| Crystal | Symmetry | System | Method | Remark | Result |
|---|---|---|---|---|---|
| bare Ru(0001) | - | band of the Ru-C stretch of CH3 bonded to Al and Ru (mixed with the Al-C stretch of CH3 bonded to Al and Ru; one mode per cell) at the reacting site after the step AlMe3 → AlMe2* + Me*, 1.0 nm² cell | r²SCAN+rVV10 | not checked against measurements; the product may have lower forms | infrared intensity per cell for polarization perpendicular to the surface 2.3 km/mol |
| α-cristobalite SiO2(101) surface with 4.9 single silanol groups per nm² | - | O atom (in C4H10AlO3; bonded to O and C; accepting an H bond from O) of the adsorbed product of the step O-AlEt2* + O3 → O-AlEt(CH2CH2-OOOH)* (earlier: AlEt3 monomer binds at O-H and loses Et as C2H6), coverage 0.61 × 10¹⁴ cm⁻² | HSE06 ΔSCF on r²SCAN+rVV10 geometries | not checked against measurements; the product may have lower forms; less sure, as electrons probably drifted into a level that the hole pulls down | chemical shift ΔE_b of the oxygen 1s binding energy relative to oxygen bonded to oxygen in O3 vapour -2.76 eV |
| a CuInP2S6-type monolayer of AgSbP2S6 | - | lowest form kept from a search in a 2×1 cell, on the polar form's lattice, space group P21 | r²SCAN+rVV10 | not checked against measurements; it has no polar well; only roughly relaxed, and may have returned to the polar or another known form | total energy referenced to the polar configuration 0.0 meV per 10-atom cell; absolute potential difference between the vacua on its two sides 0.01 V; thickness from atomic positions (z_max − z_min) 3.64 Å |
| WC (tungsten carbide) | P-6m2, No. 187 | V_W–B complex, boron with 2 C in its first coordination shell | r2SCAN meta-GGA | - | minimum B-C distance 1.55 Å; distance from B to the nearest ideal W lattice site (vacant) 1.39 Å |
| AlP (F-43m) at a substitutional Ge doping level of 7.6×10²⁰ cm⁻³ (Al-site dopant fraction x = 3.12%) | - | neutral dopants on a regular lattice, r2SCAN cell of the dopant-free crystal, SOC off | LAK on r²SCAN geometries | the same calculation in HSE06 missed its lab check; dopant states pin the Fermi level, so the carrier count is an estimate | calculated ΔE_g on doping (host-like band edges) -0.009 eV |
| HCHO* → HCO* + H* on ethylbenzene-precovered Mo(110) (1.7 molecules/nm²) | - | 1.75 nm² cell, PhEt: ethylbenzene | rev-vdW-DF2 | the search may have missed a lower arrangement of the layer | breaking C-H bond distance at the TS 1.59 Å; transition-state imaginary-mode wavenumber with immobile slab atoms, sign dropped 965 cm-1; net adsorbate charge at the transition state from Bader analysis -1.21 e; ZPE difference between transition state and initial state -0.12 eV |
| bare anatase TiO2(101) | - | surface Ti atom (bonded to H and 5 O; 0.7 Å below the adsorbate-free surface's top heavy atom) beside the adsorbed product of the step SiH3* → SiH2* + H* (earlier: SiH3(NiPr2) dissociates at its bond to NiPr2), coverage 0.86 per nm² | r²SCAN+rVV10 | the product may have lower forms | titanium–hydrogen bond length 1.70 Å; shortest Ti–O bond length 1.92 Å; largest bonded Ti–O distance 2.14 Å |
| hydroxylated α-Al2O3(0001) (15.3 bridging OH nm⁻²) | - | reaction O-H* + InEt3 → O-InEt2* + C2H6 (first ligand exchange), slab area 1.37 nm² per cell | transition-state theory on HSE06-D3(BJ)//r²SCAN+rVV10 | r2SCAN+rVV10 missed its lab check on barriers | log10 of the first-order rate constant in s⁻¹ for barrier crossing from the adsorbed state at 100 °C -1.2; log10 of the first-order rate constant in s⁻¹ for barrier crossing from the adsorbed state at 200 °C 1.8; log10 of the first-order rate constant in s⁻¹ for barrier crossing from the adsorbed state at 300 °C 3.7; log10 of the first-order rate constant in s⁻¹ for barrier crossing from the adsorbed state at 400 °C 5.0 |
| reaction Ir(CH2CHCHCH2)(Cp)* + O* → Ir(cyclo[CCHCHCHCH])(CH2CHCHCH2)* + OH* on Ir(111) precovered with 7.4 O per nm² | - | cell cross-section 1.61 nm^2 | RPBE//rev-vdW-DF2 | - | E_a relative to separately adsorbed reactants 0.68 eV |
| an O vacancy near the interface of SiO2 on the polar faces of Al0.25Ga0.75N | - | 1.4 Å into the amorphous SiO2 from interface 2, the N face, (000-1), of Al0.25Ga0.75N against SiO2, at a site bonded to 2 Si | HSE06 hybrid DFT | one site in one model; shallow levels aren't counted | thermodynamically stable charge state for E_F at the Al0.25Ga0.75N valence band maximum 2 e; stable charge state at the CBM of Al0.25Ga0.75N 0.00 e |
| NbAl3 (niobium trialuminide) | I4/mmm, No. 139 | P_i migration, highest-energy transition state of 3D migration, P with 4 Al and 2 Nb neighbors, host Al off-site | r2SCAN meta-GGA | - | q_Bader(P) -2.54 e; Bader atomic volume of phosphorus 22.2 Å³ |
| B1 magnesium oxide | - | manganese-on-magnesium substitution, charge +1, spin 2, about D4h symmetry, nucleus: Mn with 6 O at 1.98 to 2.17 Å, part of the defect and with the most spin | r²SCAN on HSE06 geometries | transition-metal guests' couplings missed their lab check; the orbital term is left out, and may be large | isotropic hyperfine constant a of ⁵⁵Mn -103 MHz; dipolar part T of the ⁵⁵Mn hyperfine interaction (A∥ = a_iso + 2T) 30.3 MHz |
| amorphous oxide with a metal composition of In:Ga:Zn = 1:1:2 | - | O atom (bonded to 1 In, 1 Ga and 2 Zn; 2.67 Å from the defect) at interstitial H (charge -1; as H on metal; nearest metals Zn at 1.6 Å, Zn at 1.9 Å, Ga at 2.5 Å, Zn at 2.6 Å and Ga at 3.0 Å) | r2SCAN meta-GGA | not checked against measurements; a learned potential made the glass; usually not the lowest form at this charge; without the cell's charged background, about 0.2 eV higher per unit of positive charge; with the core hole its sign may differ | initial-state ΔBE(O 1s) vs. the O mean in the defect-free film -0.28 eV; initial-state O 1s core-level binding energy shift relative to the same atom in the defect-free structure -0.08 eV |
| hexagonal La2O3 | P-3m1 | N on O's site next to a vacancy of La, charge -3, spin 1/2, on the O site with 6 La at a mean 2.73 Å, about C1 symmetry, nucleus: O with 3 La at 2.28 to 2.31 Å, 3.44 Å from the atom with the most spin, mean of 2 alike | HSE06 hybrid DFT | - | isotropic part of the ¹⁷O hyperfine tensor -1.99 MHz; ¹⁷O anisotropic hfi parameter (A∥ − a)/2 -1.48 MHz; Voronoi spin population of the atom 0.010 electrons; p contribution to the site's PAW-sphere spin magnetisation 0.007 electrons |
| reaction Al(CH3CH(CH2)CH3)2* + Ni(tmeda)Cl2* → Al(CH3CH(CH2)CH3)2Cl* + Ni(tmeda)Cl* on Al/Ni-terminated NiAl(110) | - | tmeda: tetramethylethylenediamine | RPBE//rev-vdW-DF2 | the path may rise further; only an estimate, as no saddle converged; further bonds break past the saddle | E_a relative to separately adsorbed reactants 0.67 eV |
| Co-substituted ZnO in the rocksalt structure (Co cation-site fraction 8.33%) | - | cell and ions relaxed to zero stress, single Zn44Co4O48 SQS cell | GGA-PBEsol | not checked against measurements | a-axis lattice constant 4.258 Å |
| wurtzite zinc oxide | P63mc, No. 186 | complex formed by an oxygen vacancy and a copper-on-zinc substitution, total spin moment of 0 μB in the +1 charge state and 1 μB in the 0 charge state | r2SCAN meta-GGA | one charge is never the lowest (negative U); such values missed their lab check | reorganisation energy λ for q = +1, starting at the q = 0 equilibrium geometry 1.23 eV |
| one In atom on free-standing monolayer 1T-SnS2 with two S vacancies, one in each face and as close as they can be | - | - | HSE06+rVV10 on r²SCAN+rVV10 geometries | the same calculation in r2SCAN+rVV10 missed its lab check; a lower state that displaces an atom of the sheet isn't counted | adsorption energy at the most stable site, relative to the isolated atom (positive = bound) 2.34 eV; energy at the most stable site relative to an adatom on the pristine sheet -0.12 eV |
| a-GaZnO (Ga:Zn = 5:1) | - | Ga atom (bonded to 4 O; 3.07 Å from the defect) at an O vacancy (charge +2; the missing O was bonded to 3 Ga; nearest metals Ga at 2.0 Å, Ga at 2.2 Å, Ga at 2.2 Å, Ga at 3.1 Å and Ga at 3.6 Å) | LAK on r²SCAN geometries | such values missed their lab check; a learned potential made the glass | ⁷¹Ga C_Q -23.7 MHz |
| V2N | P-31m | Ag migration by the vacancy mechanism, on V's site, paired with a vacancy of V | optB86b-vdW on r²SCAN geometries | not checked against measurements; activation energies built on it missed their lab check | 3D migration barrier 2.74 eV; highest saddle-point energy for solute jumps, relative to the most stable solute–vacancy pair 1.42 eV |
| ordered Hf0.5Zr0.5O2 | Pc, No. 7 | complex formed by an oxygen vacancy and a magnesium-on-hafnium substitution, polar orthorhombic phase, Hf and Zr in alternate (001) planes, charge +1, spin 1/2, on the O site with 2 Hf and 1 Zr at a mean 2.11 Å, about C1 symmetry, nucleus: O with 1 Hf at 2.09 Å and 2 Zr at 2.09 to 2.15 Å, 2.62 Å from the atom with the most spin | HSE06 hybrid DFT | this charge is never the stable one | isotropic part of the ¹⁷O hyperfine tensor -5.77 MHz; ¹⁷O anisotropic hfi parameter (A∥ − a)/2 -5.30 MHz; oxygen-17 quadrupole coupling constant (QCC) 1.06 MHz; η_Q 0.50; Voronoi spin population of the atom 0.028 electrons; PAW-sphere s spin population of the atom 0.001 electrons |
| gaseous InMe2(iBu) | - | name: isobutyldimethylindium | CCSD(T)//ωB97X-D3(BJ) | not checked against measurements | ionisation energy (vertical) 8.64 eV; adiabatic IP 7.66 eV; AEA 0.34 eV; anion vertical electron detachment energy (VEDE) 1.04 eV |
| a-GaZnO (Ga:Zn = 1:2) | - | O atom (bonded to 3 Zn; 2.95 Å from the defect) at an O vacancy holding one H (charge +1; as H on metal; the missing O was bonded to 1 Ga and 3 Zn; nearest metals Zn at 1.7 Å, Zn at 2.3 Å, Zn at 2.5 Å, Zn at 2.6 Å and Ga at 3.3 Å) | LAK on r²SCAN geometries | such values missed their lab check; a learned potential made the glass; includes a lasting rearrangement of the glass | ¹⁷O C_Q 4.87 MHz |
| TiSi | Pnma | Fe migration by the vacancy mechanism, on Ti's site, paired with a vacancy of Ti, axes b < c < a | PBEsol on r²SCAN geometries | the same calculation in r2SCAN missed its lab check | E_a for diffusion at constant c_v 2.87 eV |
| the reaction Pt(Cp)* → Pt(cyclo[CCHCHCHCH])* + H* on Pt(111) | - | - | RPBE//rev-vdW-DF2 | this method puts whole depositions too far uphill; an adsorbate's ring lies on the surface, and has nearly left its metal | reaction energy for separately adsorbed reactants and products 1.04 eV |
| amorphous oxide with a metal composition of In:Ga:Zn = 1:1:4 | - | O atom (bonded to 1 In and 4 Zn; to 1 In and 3 Zn without the defect; 3.00 Å from the defect) at interstitial H (charge -1; as H on metal; nearest metals Zn at 1.8 Å, Ga at 1.8 Å, Zn at 2.2 Å, Zn at 2.5 Å and Zn at 2.7 Å) | r2SCAN meta-GGA | not checked against measurements; a learned potential made the glass; usually not the lowest form at this charge; without the cell's charged background, about 0.2 eV higher per unit of positive charge; with the core hole its sign may differ | initial-state ΔBE(O 1s) vs. the O mean in the defect-free film -0.22 eV; initial-state O 1s core-level binding energy shift relative to the same atom in the defect-free structure -0.08 eV |
| a-InGaZnO4 | - | Ga atom (bonded to 4 O; 3.66 Å from the defect) at an O vacancy with one H 2.4 Å away (charge -1; as H on metal; the missing O was bonded to 3 In and 1 Ga; the metals nearest to the vacant site are Ga at 1.4 Å, In at 1.9 Å, In at 2.1 Å, In at 2.5 Å and Ga at 3.4 Å) | r2SCAN meta-GGA | not checked against measurements; a learned potential made the glass; it may ionize in a larger cell; metals trap two of the electrons, and in HSE06 such forms are almost never as stable as charge +1; without the cell's charged background, about 0.2 eV higher per unit of positive charge; with the core hole its sign may differ | initial-state ΔBE(Ga 1s) vs. the Ga mean in the defect-free film -0.35 eV; initial-state Ga 1s core-level binding energy shift relative to the same atom in the defect-free structure -0.26 eV |
| a-InZnO (In:Zn = 1:5) | - | Zn atom (bonded to 4 O; 3.45 Å from the defect) at an O vacancy (charge +2; the missing O was bonded to 4 Zn; nearest metals Zn at 2.1 Å, Zn at 2.4 Å, Zn at 2.5 Å, Zn at 3.1 Å and Zn at 3.2 Å) | HSE06 on r²SCAN geometries | such values missed their lab check; a learned potential made the glass; includes a lasting rearrangement of the glass | electric quadrupole interaction constant C_Q(⁶⁷Zn) -15.3 MHz |
| the reaction RuO4* → RuO3* + O* on Al/Ru-terminated RuAl(110) | - | - | optB88-vdW//rev-vdW-DF2 | this method puts whole depositions too far uphill | reaction energy for separately adsorbed reactants and products 0.01 eV |
| Ta4N3 | I4/mmm, No. 139 | V_N–F complex, most favorable of the nonequivalent N sites, F surrounded by 5 Ta and 4 N, counting the cost of creating the vacancy, F supplied by HF with H2 evolution, N chemical potential from its elemental phase | PBEsol on rescaled r²SCAN geometries | not checked against measurements | solution energy E_sol excluding zero-point energy 4.03 eV; solution energy including r2SCAN zero-point energy 3.98 eV |
| bixbyite In2O3 | Ia-3 | N on O's site next to N on O's site, charge +2, spin 1, about C2 symmetry, nucleus: In with 5 O at 2.13 to 2.17 Å and 1 N at 2.43 Å, 2.43 Å from the atom with the most spin, mean of 2 alike | PBEsol on HSE06 geometries | the isotropic part lacks core polarization | Fermi contact hyperfine parameter a of ¹¹⁵In 176 MHz; axial hyperfine parameter b for indium-115 (with A∥ = a + 2b) 10.2 MHz |
| w-aluminum nitride | - | potassium-on-aluminum substitution | HSE06 hybrid DFT | - | closest potassium–nitrogen distance, charge state 0 2.30 Å; K off-site displacement, q = 0 0.16 Å |